Formula  Symmetry  Case  Method  Remark  Surface energy σ [J/m²]
Ni$_{2}$Ba$_{3}$O$_{6}$  I4/mmm, #139  (101) facet, 7.6-Å-thick slab  BEEF-vdW  doubtful: it includes the strain energy of another functional's geometry  0.65
CuAg$_{7}$  P4/mmm, #123  (110) facet, 10.1-Å-thick slab  vdW-DF3-opt2  doubtful: it includes the strain energy of another functional's geometry  1.15
CoZrSi  Pnma, #62  (010) facet, 5.7-Å-thick slab  SG4  doubtful: it includes the strain energy of another functional's geometry  2.66
IrCuLaGe$_{2}$  I$\bar{4}$m2, #119  (100) facet, 6.3-Å-thick slab  r²SCAN+SOC  -  1.25
RhTi$_{2}$Si$_{2}$  P4/mbm, #127  (100) facet, 12.2-Å-thick slab  optB86b-vdW  doubtful: it includes the strain energy of another functional's geometry  2.48
Sn$_{2}$Ga$_{3}$RhY$_{3}$  P$\bar{6}$2m, #189  (10$\bar{1}$0) facet, 18.6-Å-thick slab  N12  doubtful: it includes the strain energy of another functional's geometry  1.04
Pd$_{4}$W  R$\bar{3}$m, #166  (10$\bar{1}$1) facet, 9.5-Å-thick slab  EAM (force field)  -  1.84
ZnNaRbS$_{2}$  C2/c, #15  (100) facet, 10.1-Å-thick slab  HSE  -  0.50
AlPd$_{2}$  I4/mmm, #139  (001) facet, 14.8-Å-thick slab  GGA-PBEsol  -  1.58
CdZn3Se3Te  P3m1  (11-20) surface, 8.2 Å film  HSE  -  0.16
CuZn2Al  I4/mmm  (100) surface, 3.8 Å film  HSE  doubtful: it includes the strain energy of another functional's geometry  1.06
Mo2Co3Si4  Imm2  (010) surface, 5.8 Å film  r²SCAN  -  2.56